formula & space group & theory & density [g/cm³] & energy above competing phases [meV/atom] & cohesive energy [eV/atom] & states at Fermi level [per eV per atom] \\
\hline
PdAg & P6$_3$/mmc & r²SCAN & 11.14 & 7 & 3.55 & 0.49 \\